First-principles data

crystal & method & mean electron mass [m_e] \\
\hline
wurtzite MgTe & DFT-PBEsol & 0.17 \\